Calculations on ZrSiC$_2$ (R3m) (under uniaxial strain of +1.5% in the [0001] direction) with PBEsol yield a hole effective mass m$_h$* harmonically averaged over directions of 0.758 m0, a C11 of 286.4 GPa, a C12 of 89.95 GPa, a C13 of 85.32 GPa and a C33 of 350.0 GPa.

With rSCAN, we obtain for AlYN$_2$ (P3m1) ((0001) in-plane biaxial strain of +2%) (remark: doubtful) a hole effective mass m$_h$* harmonically averaged over directions of 2.184 m0.

With vdW-DF-cx, we obtain for YScIn2N4 (R3m) a hole effective mass m$_h$* harmonically averaged over directions of 0.423 m0.

Calculations on CoVSi (F$\bar{4}$3m) with PBEsol yield a hole effective mass m$_h$* harmonically averaged over directions of 0.686 m0.

Calculations on Al$_2$GaN$_3$ (I4/mmm) (under uniaxial strain of +2% in the [100] direction) with rev-vdW-DF2 (remark: doubtful) yield a hole effective mass m$_h$* harmonically averaged over directions of 0.717 m0.

Calculations on InNaO$_2$ (R$\bar{3}$m) with mBJ (remark: doubtful) yield a hole effective mass m$_h$* harmonically averaged over directions of 1.869 m0.

Calculations on wurtzite ZnO (P6$_3$mc) with PBE yield a hole effective mass m$_h$* harmonically averaged over directions of 0.471 m0. Experimentally, it has a hole mass of 0.59 m_e (wurtzite, single value).

With PBEsol, we obtain for Cd$_2$TeS (Cm) a hole effective mass m$_h$* harmonically averaged over directions of 0.197 m0, an isotropic shear modulus μ (Hill approximation) of 14.32 GPa, a Young's modulus (Voigt–Reuss–Hill average) of 39.13 GPa, a maximum phonon frequency at Γ (simulation cell) of 257.1 1/cm, an enthalpy of mixing ΔH$_{mix}$ from the P63mc end members CdS and CdTe of 38.86 meV per atom and a Voigt-Reuss-Hill Poisson ratio ν$_{VRH}$ of 0.366.

With GLLB-SC, we obtain for In2AlN3 (P-3m1) (remark: doubtful) a hole effective mass m$_h$* harmonically averaged over directions of 0.698 m0.

With PBEsol, we obtain for Al$_2$GaPAs$_2$ (I$\bar{4}$m2) a hole effective mass m$_h$* harmonically averaged over directions of 0.219 m0, an isotropic shear modulus μ (Hill approximation) of 42.74 GPa, a Young's modulus (Voigt–Reuss–Hill average) of 108.0 GPa, a C11 of 142.0 GPa and a C12 of 30.57 GPa.

With r2SCAN, we obtain for ceria (CeO$_2$) a hole effective mass m$_h$* harmonically averaged over directions of 1.399 m0.

Calculations on GaBP$_2$ (P3m1) (+3.6% biaxial strain parallel to (0001), zero out-of-plane strain) with PBEsol yield a hole effective mass m$_h$* harmonically averaged over directions of 0.304 m0, an E(ε) − E(0) of 31.07 meV per atom and a mean in-plane stress (negative in compression) of 8.279 GPa.